Relaxed structures from a DFT study of the gas-phase protolysis SiHCl2NH2 + NH3 → SiHCl(NH2)2 + HCl

They can include metastable forms and fragments. Learned potentials proposed many of the starting structures.

A free molecule (2 Cl, 3 H, 1 N and 1 Si atoms, singlet), relaxed in ωB97X-D3(BJ):
7
pbc="F F F"
N 0.708 -0.574 0.636
H 1.428 -1.078 0.142
H 0.416 -1.052 1.476
Si -0.367 0.436 -0.195
H -1.023 1.368 0.735
Cl -1.87 -0.545 -1.192
Cl 0.708 1.446 -1.602

A free molecule (1 Cl, 5 H, 2 N and 1 Si atoms, singlet), relaxed in ωB97X-D3(BJ):
9
pbc="F F F"
N -0.479 0.84 -1.105
H -0.17 0.413 -1.965
H -0.755 1.801 -1.236
Si 0.13 0.315 0.393
H -0.554 1.131 1.422
N -0.021 -1.377 0.467
H 0.6 -1.936 1.028
H -0.899 -1.833 0.273
Cl 2.148 0.646 0.723
